Compound & Symmetry & Functional & Formation enthalpy [eV per atom] \\
\hline
trigonal K₃Ag₂CdBr₉ & P-3m1, trigonal & r²SCAN+rVV10 & -1.1 \\
BaRhSnGe & P4/nmm & DFT-r2SCAN & -0.7 \\
tetragonal La₂Rh₄SnGe₃ & P-4m2, tetragonal & DFT-r2SCAN & -0.9 \\
trigonal Sr₃MnHf₂O₉ & P-3m1, trigonal & r²SCAN+U & -3.3 \\
trigonal CsBaBiI₆ & P312, trigonal & r²SCAN+rVV10 & -1.3 \\
monoclinic Ba₃As₂S₇ & C2/c, monoclinic & r²SCAN+rVV10 & -1.4 \\
Na2Pb3PuS6 & C2/m & r²SCAN+rVV10 & -1.2 \\
BaAl2(CO3)2(OH)4·3H2O & P-1 & r²SCAN+rVV10 & -1.8 \\
RhCuGe2 & Pmc21 & DFT-r2SCAN & -0.2 \\
tetragonal La₂Cu₃Ga₅ & P-4m2, tetragonal & DFT-r2SCAN & -0.5 \\
MoCr3B4 & Imm2 & DFT-r2SCAN & -0.4 \\
Mn6O5F7 & P1 & r²SCAN+U & -2.4 \\
hexagonal Th₂Ni₁₇ & P6₃/mmc, hexagonal & DFT-r2SCAN & -0.2 \\
monoclinic K₃NdAc₂Te₆ & C2/m, monoclinic & r²SCAN+rVV10 & -1.7 \\
trigonal Ag₂Au₄Zn₉ & P-3m1, trigonal & DFT-r2SCAN & -0.1 \\
orthorhombic C₁₃H₁₁ClCuN₃ & Cmc2₁, orthorhombic & r²SCAN+rVV10 & -0.1 \\
hexagonal CaAs₂O₆ & P6₃/mcm, hexagonal & DFT-r2SCAN & -1.9 \\
triclinic TaTe₂Cl₆ & P-1, triclinic & r²SCAN+rVV10 & -1.2 \\
monoclinic Cs₃PmBi₂Te₆ & C2/m, monoclinic & r²SCAN+rVV10 & -1.1 \\
PtCrSnO6 & P42nm & DFT-r2SCAN & -1.5 \\
CsRbIn2I8 & R-3 & r²SCAN+rVV10 & -1.0 \\
tetragonal SrFeSi₄O₁₀ & P4/ncc, tetragonal & r²SCAN+U & -3.0 \\
monoclinic LaAgSe₂ & Pm, monoclinic & r²SCAN+rVV10 & -1.4 \\
orthorhombic Cs₂BeVS₄ & Fddd, orthorhombic & r²SCAN+rVV10 & -1.3 \\
monoclinic La₆Co₂Ru & C2/m, monoclinic & DFT-r2SCAN & 0.0 \\
tetragonal TiPd₂Al₃ & P4/mmm, tetragonal & DFT-r2SCAN & -0.7 \\
monoclinic Rb₃Pr₂AcTe₆ & C2/m, monoclinic & r²SCAN+rVV10 & -1.7 \\
monoclinic Y₃Pd₂Ga₄ & C2/m, monoclinic & DFT-r2SCAN & -0.8 \\
monoclinic C₈H₁₀CdK₂N₂ & C2/c, monoclinic & r²SCAN+rVV10 & 0.1 \\
tetragonal LiUAsO & P4/nmm, tetragonal & DFT-r2SCAN & -1.9 \\
cubic Ti₆IrIn & Pm-3, cubic & DFT-r2SCAN & -0.4 \\
tetragonal Gd₂ReO₅ & P4/n, tetragonal & DFT-r2SCAN & -3.0 \\